Calculated properties

[GFN1-xTB (tight binding)] zinc-blende beryllium selenide, ε_biax = -1.6% in the (110) plane: energy relative to the unstrained cell = 6.007 meV/atom, mean in-plane stress, positive in tension = -3.633 GPa
[PET-OMat-S (machine-learned potential)] intermetallic HfAuCu4 [F-43m, #216], ε_biax = +2% in the (001) plane: energy relative to the unstrained cell = 7.796 meV/atom, mean in-plane stress, positive in tension = 4.300 GPa
[PET-MAD-S 1.6 (machine-learned potential)] AgCuZnSiSe4 [I-4, #82], biaxially strained by +1% in the (100) plane, cell otherwise fixed: energy relative to the unstrained cell = 1.830 meV/atom, mean in-plane stress, positive in tension = 1.270 GPa
[PET-MAD-S 1.6+D3(BJ) (machine-learned potential)] CaFe2O4-type strontium indate, ε_biax = +0.8% in the (001) plane: energy relative to the unstrained cell = 1.321 meV/atom, mean in-plane stress, positive in tension = 1.979 GPa
[mBEEF] Be2SnGeAs4 [I-4], -1% biaxial strain in the (001) plane: energy relative to the unstrained cell = 1.921 meV/atom, mean in-plane stress, positive in tension = -1.421 GPa
[TM] 2H-silicon carbide [P63mc, #186], +3% shear deformation between [1-100] and [11-20]: energy relative to the unstrained cell = 5.691 meV/atom, shear stress = 5.928 GPa
[MACE-MPA-0 (machine-learned potential)] silver arsenide (Ag3As11) [Cm, #8], biaxially strained by +2% in the (001) plane, cell otherwise fixed: energy relative to the unstrained cell = 5.120 meV/atom
[mBEEF] chalcopyrite cadmium silicon arsenide, ε_biax = +2% in the (100) plane: energy relative to the unstrained cell = 5.514 meV/atom, mean in-plane stress, positive in tension = 1.968 GPa
[MACE-MPA-0 (machine-learned potential)] magnesium acetylide [P42/mnm, #136], ε_biax = -0.8% in the (110) plane: energy relative to the unstrained cell = 1.219 meV/atom, mean in-plane stress, positive in tension = -1.953 GPa
[SevenNet-0 (machine-learned potential)] MgRuO4 [Pnc2], +0.8% biaxial strain in the (001) plane: energy relative to the unstrained cell = 0.751 meV/atom, mean in-plane stress, positive in tension = 1.348 GPa
[rigid-ion Morse (force field)] ilmenite-type magnesium metagermanate, -2% uniaxial deformation along [0001]: energy relative to the unstrained cell = 3.456 meV/atom, uniaxial stress, positive in tension = -5.604 GPa
[PET-OMAD-S (machine-learned potential)] scandium indium sulfide (ScInS2) [P63/mmc, #194], biaxially strained by -4.5% in the (0001) plane, cell otherwise fixed: energy relative to the unstrained cell = 34.81 meV/atom, mean in-plane stress, positive in tension = -6.337 GPa